Crystal  Space group  Case  Theory  Remark  Solute–vacancy binding energy (positive = attractive) [eV]
trigonal ditantalum nitride  P-31m  molybdenum diffusing by the vacancy mechanism, on Ta's site, paired with a vacancy of Ta  r2SCAN  not checked against measurements  0.26
cubic tantalum carbide  Fm-3m  copper diffusing by the vacancy mechanism, on C's site, paired with a vacancy of C  optB86b-vdW on r²SCAN geometries  not checked against measurements  0.07
hexagonal vanadium nitride  P-6m2  ruthenium diffusing by the vacancy mechanism, on V's site, paired with a vacancy of V  RPBE on r²SCAN geometries  not checked against measurements  0.46
hexagonal tungsten carbide  P-6m2  ruthenium diffusing by the vacancy mechanism, on W's site, paired with a vacancy of W  r2SCAN  not checked against measurements  0.37
cubic titanium nitride  Fm-3m  platinum diffusing by the vacancy mechanism, on N's site, paired with a vacancy of N  optB86b-vdW on r²SCAN geometries  not checked against measurements  0.04
cubic nickel monoaluminide  Pm-3m  gold diffusing by the vacancy mechanism, on Al's site, paired with a vacancy of Al  optB86b-vdW on r²SCAN geometries  not checked against measurements  0.30
tetragonal dititanium nitride  P4_2/mnm  germanium diffusing by the vacancy mechanism, on Ti's site, paired with a vacancy of Ti  r2SCAN  not checked against measurements; the host rearranges differently round the pair and the lone vacancy  1.44
IrO2  P42/mnm  Ru migration by the vacancy mechanism, on Ir's site, paired with a vacancy of Ir  RPBE on r²SCAN geometries  not checked against measurements  0.04
HfN  Fm-3m  Ag migration by the vacancy mechanism, on Hf's site, paired with a vacancy of Hf  RPBE on r²SCAN geometries  not checked against measurements  0.02
MoP  P-6m2  Co migration by the vacancy mechanism, on Mo's site, paired with a vacancy of Mo  PBEsol on r²SCAN geometries  not checked against measurements  0.09
hexagonal molybdenum monocarbide  P-6m2  copper diffusing by the vacancy mechanism, on Mo's site, paired with a vacancy of Mo  r2SCAN  not checked against measurements  0.55
orthorhombic molybdenum mononitride  Pnma  aluminum diffusing by the vacancy mechanism, on Mo's site, paired with a vacancy of Mo, axes b < c < a  optB86b-vdW on r²SCAN geometries  not checked against measurements; the perfect host can distort, which makes this less sure; a structure wasn't relaxed in its final electronic state  0.43
tetragonal copper dialuminide  I4/mcm  tantalum diffusing by the vacancy mechanism, on Al's site, paired with a vacancy of Al  r2SCAN  not checked against measurements  0.68
tetragonal titanium trialuminide  I4/mmm  silicon diffusing by the vacancy mechanism, on Al's site, paired with a vacancy of Al  optB86b-vdW on r²SCAN geometries  not checked against measurements  0.09
cubic zirconium nitride  Fm-3m  copper diffusing by the vacancy mechanism, on N's site, paired with a vacancy of N  optB86b-vdW on r²SCAN geometries  not checked against measurements  0.09
hexagonal pentatitanium trisilicide  P6_3/mcm  ruthenium diffusing by the vacancy mechanism, on Ti's site, paired with a vacancy of Ti  PBEsol on r²SCAN geometries  not checked against measurements  0.13